## fluorinated α-Al2O3(0001), with 15.3 bridging F per nm², then modified (O replaced by 2 F: 2.9 per nm²), recoil ejection of AlF from the surface, 6.767 eV of recoil energy imparted along the outward normal to the entire AlF moiety, attached via 5 Al–F bonds with its Al lying 1.35 Å beneath the topmost atom, 1.37 nm² simulation cell, 0 K, single run
r²SCAN molecular dynamics results
remark: may be off, as the trajectory didn't conserve energy well
gain in potential energy (at 164.28 fs): 4.26 eV
gain in potential energy (at 221.28 fs): 4.68 eV

## FeF3(01-12) at its fivefold site, reaction Fe* + F* + Hacac(g) → Fe(acac)* + HF(g) at a top Fe atom (originally bonded to 5 F), 1.33 nm² cell
r²SCAN+rVV10 results
remark: not checked against measurements
reaction energy of the ligand's uptake: -1.06 eV

## the reaction CCHCHCHC* → CHCHCHC* + C* on Ir(111) precovered with 3.9 N per nm², 1.03 nm² cell
r²SCAN+rVV10//rev-vdW-DF2 results
remark: the same calculation in rev-vdW-DF2 missed its lab check on clean surfaces' barriers; the barrier may be too high, as the path starts above the reactants' lowest state; the saddle has no imaginary mode on a rigid slab; the layer rearranges into a higher form than its reference, and a lower one may exist
activation barrier from the adsorbed reactant: 1.89 eV
reverse activation barrier from the separately adsorbed products: 0.81 eV
energy of the transition state less that on the clean surface, both relative to the gas: 1.21 eV

## monoclinic HfO2, pair made of hydrogen at an interstitial site and tungsten on the hafnium site, charge -1, spin 1, about C1 symmetry, nucleus: W with 1 H at 1.64 Å and 7 O at 2.01 to 2.67 Å, part of the defect and with the most spin
HSE06 results
net spin on the atom (in its Voronoi cell): 1.473 electrons
net s spin on the atom (in its PAW sphere): 0.086 electrons
net p spin on the atom (in its PAW sphere): 0.003 electrons
net d spin on the atom (in its PAW sphere): 1.453 electrons
net f spin on the atom (in its PAW sphere): 0.001 electrons

## Zr migration along the Σ5 (210)[001] symmetric tilt grain boundary in fcc Al
RPBE results
remark: the same calculation in r2SCAN missed its lab check; may depend on the cell's width
migration barrier of the Zr interstitial or interstitialcy (along [1-20]): 1.30 eV

## Nb4N3 in I4/mmm, vacancy-mediated migration of molybdenum, Nb-site substitutional–vacancy pair, vacancy also on the Nb site
PBEsol on r²SCAN geometries results
remark: the same calculation in r2SCAN missed its lab check
activation energy of diffusion at a fixed vacancy concentration: 3.54 eV

## Si52N56H16 supercell representing Si-rich amorphous SiN:H with 13 at% H, reaction Si-N + HCl → Si-Cl + H-N of one molecule with one Si-N bond, at one 1.78 Å bond picked for a low transition state, with the attacked Si bonded to 3 N and 1 Si, and the leaving N to 3 Si at angles of 103° and 113° to the bond, at the transition state
r²SCAN+rVV10 results
remark: the glass is a bond-switching model; the attacked bond doesn't fully break
imaginary wavenumber with the rest of the glass held still: 676 cm-1
distance from the attacked Si to the leaving N: 1.84 Å
distance from the attacked Si to the molecule's Cl: 3.20 Å
distance from the molecule's Cl to the transferred H: 1.53 Å
distance from the leaving N to the transferred H: 1.34 Å

## 4H-SiC, pair made of chlorine on the carbon site and antisite carbon on the silicon sublattice, 4H polytype, charge 0, spin 1/2, on the hexagonal site of C and the quasi-cubic site of Si, about Cs symmetry, nucleus: C with 4 Si at 1.88 to 1.89 Å, 4.4 Å from the atom with the most spin
HSE06 results
principal ¹³C hyperfine value (smallest in size): 23.4 MHz
principal ¹³C hyperfine value (middle in size): 23.5 MHz
principal ¹³C hyperfine value (largest in size): 27.6 MHz
core-polarization part of the isotropic ¹³C hyperfine coupling: -0.90 MHz

## amorphous oxide with a metal composition of In:Ga:Zn = 10:1:1, In atom (bonded to 6 O at 2.08 to 2.33 Å), pristine structure from quench run 5
r²SCAN with semicore states results
remark: such values missed their lab check, which had only other elements; a learned potential made the glass
quadrupole coupling C_Q of ¹¹⁵In: 110 MHz

## polar o-HfO2 with 12.5% of the cations replaced by Y and 3.12% of the O sites left vacant as compensation, film orientation (111), -2% biaxial strain, Hf28Y4O62 simulation cell, one quasi-random structure
LDA results
remark: not checked against measurements
mean static permittivity (at fixed strain): 21.2
static permittivity normal to the film (at fixed strain): 22.0
mean optical permittivity: 5.01
static permittivity along the long axis a (at fixed strain): 18.8
static permittivity along b (at fixed strain): 22.1
static permittivity along the polar axis c (at fixed strain): 22.7

## Nb adatom on a free-standing InSe monolayer containing a single top-layer Se vacancy
rev-vdW-DF2 on r²SCAN+rVV10 geometries results
remark: not checked against measurements; a trap on the path costs more to leave; from below, a trap on the path costs more to leave; the highest hop lies on one face, not in the crossing; assumes that the spin changes freely
barrier to pass through the sheet from where it lands (from above): 1.11 eV
barrier to pass through the sheet from where it lands (from below): 0.07 eV

## gas-phase dissociation MnCp(CO)2(PH3)⁻ (in loosely held pieces) → Mn(CO)2(PH3)⁻ + Cp
ωB97M-V//ωB97X-D3(BJ) results
remark: not checked against measurements; the double hybrid and the other functionals disagree; spin-contaminated
dissociation energy at 0 K: 3.72 eV

## ZnSe, phosphorus on the selenium site, overall spin moment 0 μB when the defect charge is +1, 1 μB when it is 0
HISS results
remark: from an extrapolated curve; such values missed their lab check
relaxation energy (charge +1, from the geometry of charge 0): 0.88 eV

## α-cristobalite SiO2(101) slab with single (Q3) silanols at a coverage of 4.9 nm⁻², Hf atom (in Cl2Hf; bonded to 2 Cl, and to 2 O of the surface) of the adsorbed product of the step O-HfCl3* + H → O-HfCl2* + HCl (earlier: HfCl4 binds at O-H and loses Cl as HCl), areal coverage of 0.61 per square nanometer
PBEsol ΔSCF on r²SCAN+rVV10 geometries results
remark: not checked against measurements; the product may have lower forms; about the mean of a spin-split line; less sure for a transition metal in a compound
core-level Hf 4f7/2 binding-energy shift (relative to Hf bonded to 4 Cl in gaseous HfCl4): -1.87 eV

## AlRu in Pm-3m, random substitution of aluminum by tantalum, defect-to-lattice-site ratio 11.8:100, corresponding to 24% of the aluminum positions
PBEsol results
root-mean-square displacement of the atoms from their lattice sites: 0.04 Å
largest principal strain against the perfect crystal at equal volume (in any cell, uncertain by up to 2 points): 0.1 %

## amorphous oxide with a metal composition of In:Ga:Zn = 1:4:1, Ga atom (bonded to 4 O; 3.09 Å from the defect) at interstitial H (charge -1; as H on metal; nearest metals Ga at 1.7 Å, Zn at 1.8 Å, Ga at 2.8 Å, Ga at 3.0 Å and Ga at 3.1 Å)
HSE06 on r²SCAN geometries results
remark: such values missed their lab check; a learned potential made the glass; usually not the lowest form at this charge
quadrupole coupling C_Q of ⁷¹Ga: 14.5 MHz

## HfC in Fm-3m, migration of the osmium interstitial
r2SCAN results
remark: not checked against measurements
migration barrier (in all three dimensions): 1.09 eV
solution energy at the highest saddle (against bulk Os): 10.57 eV

## the aqueous conversion of [In(C5H8NO2)(H2O)4]²⁺ (octahedral, singlet, ligand bound by 1 amine N and 1 carboxyl O) to [In(C5H9NO2)(OH)(H2O)4]²⁺ (octahedral, singlet, ligand bound by 1 carboxyl O, protonated at amine N), balanced by liquid water; ligand, in any protonation state: L-prolinate
LC-ωPBE-D3(BJ)/SMD//B3LYP-D4 with no outer waters results
remark: not checked against measurements
standard Gibbs energy change at 25 °C: 8.1 kJ/mol

## the aqueous cleavage of the Si-H bond of SiH(SiH3)F-H (a cluster model of silicon) by HF2⁻, 3 further explicit waters, etchant at 1 mol/L, associative path
ωB97M-V/SMD//B3LYP-D4 results
remark: this method missed its lab check; no saddle was found, so a constrained structure stands in for it
electronic energy of the first transition state relative to the separated reactants (Si-F forms): -18.0 kJ/mol

## wurtzite GaN in P63mc, B on Ga's site next to Sc on Ga's site, charge +1, spin 1/2, about Cs symmetry
r²SCAN on HSE06 geometries results
net spin on all the B atoms: 0.00 electrons
net spin on all the Ga atoms: -0.02 electrons
net spin on all the N atoms: 1.02 electrons
net spin on all the Sc atoms: 0.00 electrons

## β-Ga2O3 in C2/m, vanadium on the gallium site, Ga site type: 6 × O at mean 2.00 Å, spin polarization 0 μB at q = +2 and 1 μB at q = +1, metastable minimum used for q = +2
HISS results
remark: such values missed their lab check
relaxation energy (charge +2, from the geometry of charge +1): 1.25 eV
Huang Rhys factor (charge +2, from the geometry of charge +1): 34
effective phonon energy (charge +2, along the +2/+1 configuration coordinate): 32 meV
relaxation energy (charge +1, from the geometry of charge +2): 1.45 eV
Huang Rhys factor (charge +1, from the geometry of charge +2): 41
effective phonon energy (charge +1, along the +2/+1 configuration coordinate): 31 meV

## α-AlF3(01-12) at its sixfold-coordinated site, ligand transfer F* + SnCl4 → Cl* + SnFCl3, which hands Cl to a top Al atom (originally bonded to 6 F), simulation cell with a 1.92 nm² cross-section parallel to the surface
r²SCAN+rVV10 results
zero-point correction to the adsorption energy before reaction: 0.05 eV
zero-point correction to the reaction energy (from the separated reactants to the separated products): -0.01 eV

## gaseous Si2H6, name: disilane
binary-encounter-Bethe (BEB) theory on G0W0 levels//ωB97X-D3(BJ) results
remark: this method missed its lab check
peak total electron-impact ionization cross section: 9.47 Å²

## reaction Al(CH3CH(CH2)CH3)3* → Al(CH3CH(CH2)CH3)2* + CH3CH(CH2)CH3* on Al/Ni-terminated NiAl(110) precovered with 3.0 (EtCp) per nm², 1.64 nm² of surface per periodic cell
harmonic transition-state theory on RPBE//rev-vdW-DF2 results
remark: only an estimate, as no saddle converged; may be too fast, as any rise to the separated fragments isn't counted
log10 of the reaction probability per collision from the gas (300 °C, if the layer doesn't block it): -45.7

## bare TiO2 anatase (101) surface, C atom (bonded to 3 H and C) of intact adsorbed EtSH, areal coverage of 0.86 per square nanometer
HSE06 ΔSCF on r²SCAN+rVV10 geometries results
remark: its lab check passed, but had no case like this
core-level C 1s binding energy (from the vacuum level of the adsorbate-free surface, calibrated to one measured line): 290.46 eV

## amorphous indium hafnium zinc oxide (In:Hf:Zn = 3:1:2 in atomic ratio) with interstitial hydrogen
r2SCAN results
remark: a learned potential made the glass; not checked against measurements; the RPA puts such levels lower in energy
standard deviation over sites of the transition level (+1/-1, counting only the hydride at -1): 0.18 eV

## HfSiO4 in I41/amd, B on Si's site next to interstitial H, charge -1, spin 1/2, about C1 symmetry, nucleus: O with 1 Si at 1.65 Å and 2 Hf at 2.08 to 2.26 Å, 2.81 Å from the atom with the most spin
r²SCAN on HSE06 geometries results
remark: this charge is never the stable one
quadrupole coupling eQVzz/h of ¹⁷O: 2.78 MHz
net spin on the atom (in its Voronoi cell): 0.052 electrons

## bare Mo(110) slab, Si atom (in SiH2; bonded to 2 H, and to 4 Mo of the surface) of reacted SiH3Cl (split into SiH2 (on Mo), H (on Mo) and Cl (on Mo)), areal coverage of 0.89 per square nanometer
r²SCAN on r²SCAN+rVV10 geometries results
remark: other products may be lower
Bader charge of Si (ground state): 0.68 e
Bader charge of Si (with the core hole, counting its charge): -0.12 e
adsorbate's gain of Bader electrons with the core hole (which overstates the charge transfer): 1.19

## gaseous ReO3Me, name: methyltrioxorhenium
binary-encounter-Bethe (BEB) theory on Hartree-Fock orbitals with an ωB97M-V threshold results
remark: not checked against measurements
total electron-impact ionization cross section at 12 eV: 0.00908 Å²
total electron-impact ionization cross section at 15 eV: 0.620 Å²
total electron-impact ionization cross section at 20 eV: 2.43 Å²

## Ti3SiC2 in P63/mmc, cadmium at an interstitial site
PBEsol on r²SCAN geometries results
remark: not checked against measurements; it pushes an atom of Si off its site
solution energy (against bulk Cd): 2.36 eV

## reaction SiH4* → SiH3* + H* on Si-terminated MnP-type RhSi(011) (axes b < a < c) precovered with 4.4 PF3 per nm², 1.58 nm² of surface per periodic cell
r²SCAN+rVV10//rev-vdW-DF2 results
remark: the same calculation in rev-vdW-DF2 missed its lab check on clean surfaces' barriers; no saddle was found on the path; it binds differently on the clean surface; the top lies below the separated reactants or products
energy of the proposed path's top less that on the clean surface, both relative to the gas: 0.02 eV

## alpha-quartz GeO2 in P3121, interstitial H next to interstitial H, charge +1, spin 1/2, about C1 symmetry
HSE06 results
remark: this charge is never the stable one
net spin on all the Ge atoms: 0.50 electrons
net spin on all the H atoms: 0.02 electrons
net spin on all the O atoms: 0.48 electrons